| formula | system | method | remark | shortest bond length Zr-N [Å] | longest bond length Zr-N [Å] | shortest bond length Zr-C [Å] | longest bond length Zr-C [Å] | shortest bond length Zr-O (to the surface) [Å] | longest bond length Zr-O (to the surface) [Å] |
|---|---|---|---|---|---|---|---|---|---|
| ZrO2(-111) (monoclinic, hydroxylated, bridging OH at 4.5 nm⁻²) | Zr atom (bonded to 3 N and 2 C, and to 2 O of the surface) of intact adsorbed ZrCp(NMe2)3, adsorbate coverage of 0.75 per nm² | r2SCAN+rVV10 | partly dissociated, with a bond stretched by over 18%; a bond of the surface opens | 2.13 | 2.25 | 2.61 | 2.84 | 2.11 | 2.39 |